First-principles data

crystal & symmetry & system & method & remark & result & experimental value \\
\hline
Li$_2$PdGa & F-43m & (110)-oriented surface, thickness t = 10.6 Å & PBEsol & - & density of electronic states g(E) within roughly 0.2 eV on either side of the Fermi level 0.348 states/eV per atom & - \\
Ta$_3$Ti & Cmmm & - & PBE & - & unit-cell edge length a 3.318 angstrom; unit-cell parameter b 4.653 angstrom; c 9.338 angstrom; calculated density 13.61 g/cc; nearest-neighbor distance averaged over all atoms 2.851 angstrom; min. internuclear distance 2.849 angstrom & - \\
WMoS$_2$Se$_2$ & P3m1 & Cr$_\text{W}$, 1 of 4 replaced & PBEsol & doubtful: it includes the strain energy of another functional's geometry & substitution energy 0.44 eV & - \\
AgReO$_4$ & I4$_1$/a & (001)-oriented surface, thickness t = 11.6 Å & PW91 & - & ionization potential (IP) 7.41 eV & - \\
ZnN$_2$H$_4$Se & P2$_1$ & In$_\text{Zn}$, 1 of 4 replaced & PBEsol & - & substitution energy 1.51 eV & - \\
Na$_2$SeO$_4$ & Fddd & - & PBE & - & total (electronic + ionic) dielectric constant 6.5 & - \\
MnCrGe$_2$ & Fm-3m & (110)-oriented surface, thickness t = 4.1 Å & LDA & - & electron work function 4.90 eV & - \\
HfTi$_2$N$_3$ & C2/c & (010)-oriented surface, thickness t = 13.8 Å & PBE & doubtful: it includes the strain energy of another functional's geometry & surface energy per unit area 2.74 J/m2 & - \\
AlB$_5$N$_6$ & P-62m & - & r²SCAN & doubtful: it includes the strain energy of another functional's geometry & formation energy from the elements -1.17 eV/atom & - \\
ZrTaC2 & R-3m & (10-10) surface, 5.6 Å film & PBE & - & density of electronic states g(E) within roughly 0.2 eV on either side of the Fermi level 0.561 states/eV per atom & - \\
wurtzite ZnTe & - & - & PBEsol & - & formation energy from the elements -0.39 eV/atom & ZnTe (zincblende, F-43m): formation enthalpy = -119.2 kJ/mol (298 K) \\
ilmenite-type ZnSnO$_3$ & - & - & PBEsol & - & formation energy from the elements -1.70 eV/atom & - \\
GeSiO$_4$ & Pmmm & - & rigid-ion Morse (force field) & - & volume 8.9 Å3/atom & - \\
Cd$_3$HgS$_2$Se$_2$ & Cm & (010)-oriented surface, thickness t = 6.5 Å & PBE+D3 & doubtful: it includes the strain energy of another functional's geometry & surface energy per unit area 0.42 J/m2 & - \\
HfO$_2$ & Pca2$_1$ & (100)-oriented surface, thickness t = 7.8 Å & vdW-DF-cx & - & electron affinity (EA) 3.04 eV & HfO2 (phase not stated): electron affinity = 2.5 eV \\
Hf$_2$V$_2$CN$_3$ & C2/m & - & r²SCAN & - & calculated E$_g$ 0.00 eV & - \\
Cd$_5$S$_4$Se & Cm & Cl$_\text{S}$ (site 1 of 4), 1 of 12 replaced & r²SCAN & doubtful: the moment doesn't fit the electron count, so bands are partly filled on this k-mesh & net spin magnetization integrated over the cell 0.749 μB; maximum site-projected spin moment 0.034 μB & - \\
Sb$_4$Se$_3$Te$_3$ & Pm & - & HSE06@PBE & - & calculated E$_g$ 0.58 eV & Sb2Se1.5Te1.5 (alloy): optical gap = 0.09 eV (optical properties) \\
B20 PtGa & - & neutral Ga$_\text{Pt}$, 32 atoms per supercell & PBE & - & density of electronic states g(E) within roughly 0.4 eV on either side of the Fermi level 0.207 states/eV per atom & - \\
M'-YTaO$_4$ & P2/c & neutral V$_\text{O}$ (3-fold site), supercell size: 24 atoms, reference: pure elements & r2SCAN+rVV10 & - & formation energy E$_f$ 7.01 eV & - \\
CuPt-ordered In$_2$AsSb & R3m & - & PBEsol & - & volume 31.4 Å3/atom & - \\
L11 PtCu & - & - & PBE & - & volume 14.0 Å3/atom & - \\
ZrNbC2 & R-3m & (11-20) surface, 4.8 Å film & MACE-MPA-0 (machine-learned potential) & - & surface energy per unit area 3.01 J/m2 & - \\
NaSbSeTe & R3m & (11-20)-oriented surface, thickness t = 4.2 Å & HSE06@PBE & - & electron affinity (EA) 2.65 eV & - \\
diamond cubic Sn & - & (110)-oriented surface, slab thickness 6.9 Å, H-passivated & PBEsol & - & ionization potential (IP) 4.63 eV & - \\
half-Heusler NbRuSb & - & (110)-oriented surface, thickness t = 6.6 Å & MACE-MPA-0 (machine-learned potential) & - & surface energy per unit area 1.67 J/m2 & - \\
WMo$_2$VSe$_8$ & P-6m2 & neutral Vac$_\text{Mo}$, supercell size: 36 atoms, reference: pure elements & PBE & doubtful: it includes the strain energy of another functional's geometry & formation energy E$_f$ 5.00 eV & - \\
Heusler LuAu$_2$In & - & (110)-oriented surface, thickness t = 4.9 Å & CHGNet 0.3.0 (machine-learned potential) & - & surface energy per unit area 0.37 J/m2 & - \\
Ti$_3$Nb$_3$Al$_2$C$_4$ & P3m1 & - & MACE-MPA-0 (machine-learned potential) & - & Voigt–Reuss–Hill shear modulus 117.4 GPa; Hill-averaged Young's modulus 292.1 GPa; elastic stiffness constant C$_{11}$ 357.5 GPa; elastic stiffness constant C$_{12}$ 123.1 GPa; elastic stiffness constant C$_{13}$ 108.9 GPa; elastic stiffness constant C$_{33}$ 322.4 GPa & - \\
CaCo$_2$As$_2$ & I4/mmm & - & LDA & - & net spin moment 0.25 μB/atom & - \\
Co$_2$CSe & Pmn2$_1$ & - & MACE-MPA-0 (machine-learned potential) & - & Voigt–Reuss–Hill shear modulus 33.65 GPa; Hill-averaged Young's modulus 91.87 GPa & - \\
NaLi3InVO6 & P1 & - & PBEsol & - & volume 12.2 Å3/atom & - \\